Computed values

With transition-state theory on rev-vdW-DF2//r2SCAN+rVV10, we obtain for MoCl5 adsorbed on a full inhibitor layer of phenol (bound by phenol + OH* → C6H5O* + H2O; 3.6 per nm²), less one molecule per cell, on a-Al2O3 (7.2 OH/nm²) (1.11 nm² surface unit cell) (remark: not checked against measurements; one patch of a glass that a learned potential made; the slab has a lower form; with estimated vibrations) an Arrhenius activation energy of molecular desorption at 400 °C of 1.10 eV, a log10 of the molecular desorption rate constant in s⁻¹ at 250 °C of 6.9, a log10 of the molecular desorption rate constant in s⁻¹ at 400 °C of 9.3 and a log10 of the molecular desorption rate constant in s⁻¹ at 550 °C of 10.8.